Calculated properties

Task: estimate the r²SCAN+rVV10 result for monoclinic BaHfS3 (No. 12).
Answer: effective mass of holes in the b direction 0.31 m0, hole mass 13° off the a-axis 1.5 m0 and hole effective mass at 13° from the normal to the ab plane 5.6 m0

Q: What does r²SCAN+U give for monoclinic Ba2CuMgMo2F14 (No. 15)?
A: The hole effective mass at 19° from the a* axis is 35 m0.

Task: estimate the r²SCAN+rVV10 result for K3AlAs2 (P-1).
Answer: [110] hole mass 1.6 m0 and m*h (18° off [1−10]) 45 m0

Task: estimate the r²SCAN+rVV10 result for monoclinic Cs3BP2 (No. 15).
Answer: effective hole mass along a direction tilted 22° from the c axis 2.5 m0, effective mass of holes in the b direction 4.5 m0 and hole effective mass at 22° from the a* axis 5.8 m0

Q: What does r²SCAN+rVV10 give for trigonal NaIn2AlCl6 (No. 164)?
A: The mh* (ab plane) is 1.0 m0 and the effective mass of holes in the c direction is 36 m0.

Task: estimate the DFT-r2SCAN result for monoclinic Na3Zn2AuO6 (No. 12).
Answer: hole effective mass at 11° from the a* axis 1.9 m0, effective hole mass along a direction tilted 11° from the c axis 3.4 m0 and effective mass of holes in the b direction 3.7 m0

Q: What does r²SCAN+U give for monoclinic CaCrO3 (No. 15)?
A: The effective hole mass along a direction tilted 2° from the c axis is 1.6 m0, the effective mass of holes in the b direction is 1.9 m0 and the hole effective mass at 2° from the a* axis is 7.8 m0.

Q: What does DFT-r2SCAN give for tetragonal BiAuOTe (No. 129)?
A: The mh* (ab plane) is 0.30 m0 and the effective mass of holes in the c direction is 2.1 m0.